First-principles data

## ordered CdS<sub>0.5</sub>Se<sub>0.5</sub> [Pmc2<sub>1</sub>], (010) surface, film 21.9 angstroms in thickness
PBEsol+D3(BJ) results
remark: doubtful: it includes the strain energy of another functional's geometry
γ<sub>surf</sub>: 0.59 J m-2

## CoPtSi<sub>2</sub> [Pmc2<sub>1</sub>], (010) surface, film 17.7 angstroms in thickness
PBEsol results
mean NN distance: 2.283 Å
vertical distance between the film's topmost and bottommost nuclei: 16.41 Å
minimum distance between any two atoms: 2.247 Å

## Y<sub>2</sub>AlSnSi<sub>2</sub> [C2/m], (010) surface, film 8.3 angstroms in thickness
PBEsol results
calculated bandgap: 0.00 eV

## NbWS<sub>2</sub>Se<sub>2</sub>, neutral Se-on-S antisite (next to 1 Nb and 2 W) in a sheet, 36-atom supercell, referenced to the pure elements
MACE-MPA-0 (machine-learned potential) results
ΔE<sub>f</sub>: 0.23 eV

## Bi2SSeTe [R3m], sheet, 1 layer
PET-OMat-S+D3(BJ) (machine-learned potential) results
cleavage energy E<sub>cl</sub>: 0.35 J m-2

## SnOS [P213], (001) surface, 5.7 Å film
PBEsol results
mean NN distance: 2.166 Å
vertical distance between the film's topmost and bottommost nuclei: 4.898 Å
minimum distance between any two atoms: 2.057 Å

## LiSbSe<sub>2</sub> [Cm], (010) surface, film 11.2 angstroms in thickness
PBE results
electron affinity χ: 4.62 eV

## Sb<sub>2</sub>SeSI<sub>2</sub> [Pmc2<sub>1</sub>]
LDA results
electron effective mass m*: 0.30 m_e

## TiVGe<sub>2</sub>Si<sub>2</sub> [F222], (110) surface, film 6.2 angstroms in thickness
PBEsol results
γ<sub>surf</sub>: 1.89 J m-2

## ordered GaTe<sub>0.5</sub>Se<sub>0.5</sub>, neutral vacancy on the Ga sublattice (next to 1 Ga and 3 Se) in a sheet, 36-atom simulation cell
PBEsol results
remark: doubtful
electron work function: 5.35 eV

## TiIrSi<sub>2</sub> [P2<sub>1</sub>/m], (010) surface, film 4.0 angstroms in thickness
PBEsol results
near-Fermi-level density of states (DOS, window half-width ≈ 0.2 eV): 0.561 states/eV per atom

## Ge2SnN4 [Pm]
PBE results
cell volume per atom: 14.2 A^3/atom

## LaPd<sub>2</sub>As<sub>2</sub> [I4/mmm], neutral La self-interstitial, 25-atom supercell, referenced to the pure elements
PBEsol results
remark: doubtful: it includes the strain energy of another functional's geometry
ΔE<sub>f</sub>: 2.37 eV

## CsRbClI [R3m], (11-20) surface, film 7.7 angstroms in thickness
vdW-DF-cx results
calculated bandgap: 3.58 eV

## NiCuSb<sub>2</sub> [P-3m1], (11-20) surface, film 4.0 angstroms in thickness
PBEsol results
γ<sub>surf</sub>: 0.88 J m-2

## Sr<sub>4</sub>As<sub>2</sub>O [I4/mmm], (100) surface, film 9.7 angstroms in thickness
PBE+D4 results
remark: doubtful: it includes the strain energy of another functional's geometry
γ<sub>surf</sub>: 0.73 J m-2

## ZnSiN<sub>2</sub> [R3m], (11-20) surface, film 7.6 angstroms in thickness
PBEsol results
mean NN distance: 1.760 Å
vertical distance between the film's topmost and bottommost nuclei: 6.834 Å
minimum distance between any two atoms: 1.637 Å

## GeSi<sub>5</sub>C<sub>5</sub>Sn [P3m1]
PBE results
a-axis lattice constant: 3.254 Å
c-axis length: 16.81 Å

## tetragonal BiOI, nanosheet, 2 monolayers
rev-vdW-DF2 results
mean NN distance: 2.699 Å
z<sub>max</sub> − z<sub>min</sub> of the atomic positions: 15.45 Å
average interlayer spacing: 9.264 Å

## Mo2Pt3Au3 [P4mm]
r²SCAN results
near-Fermi-level density of states (DOS, window half-width ≈ 0.4 eV): 1.479 states/eV per atom

## ordered In<sub>0.25</sub>Ga<sub>0.75</sub>N [Cm]
LDA results
electron effective mass m*: 0.12 m_e

## CuAgBr2 [P-4m2]
LDA results
cell volume per atom: 23.9 A^3/atom

## rock-salt HfN
PBE results
near-Fermi-level density of states (DOS, window half-width ≈ 0.4 eV): 0.316 states/eV per atom

## PtAu [P-6m2], (11-20) surface, film 5.6 angstroms in thickness
PBEsol results
electron work function: 5.31 eV

## 2H beta-GaSe, nanosheet, 3 monolayers
PBE+D3(BJ) results
cleavage energy E<sub>cl</sub>: 0.30 J m-2

## Cu2Sb-type MnAlGe
PBEsol results
formation energy from the elements: -0.24 eV per atom

## SnSi7C8 [Cm]
r²SCAN results
formation energy from the elements: -0.16 eV per atom

## GdPt<sub>3</sub>, thin (111)-oriented layer, ~9 Å thick, outermost Gd replaced by Zr
r²SCAN results
near-Fermi-level density of states (DOS, window half-width ≈ 0.2 eV): 0.833 states/eV per atom
spin polarization near the Fermi level: -0.69 %
largest local spin magnetic moment μ<sub>spin</sub>: 6.985 Bohr magnetons

## C15 YIr<sub>2</sub>, substitutional Hf on the Y site, 1 out of 8
PBEsol results
near-Fermi-level density of states (DOS, window half-width ≈ 0.4 eV): 0.750 states/eV per atom

## Ti3Se4 [P63/m], (0001) surface, 8.9 Å film
PBEsol results
remark: doubtful: it includes the strain energy of another functional's geometry
γ<sub>surf</sub>: 0.94 J m-2

## Ti2TaNbAl12 [Pmmm], neutral Ti vacancy, 32-atom cell, from the pure elements
LDA results
remark: doubtful: it includes the strain energy of another functional's geometry
ΔE<sub>f</sub>: 2.82 eV

## LaSi<sub>2</sub>TaO<sub>8</sub> [I-4m2], (100) surface, film 6.9 angstroms in thickness
HSE06@PBE results
ionization potential (IP): 8.42 eV